Within PET-OMAD-S (machine-learned potential), Ga4 Hg1 S8 Zn1 (C2) is found to have a cell volume per atom of 21.0 Å³ per atom.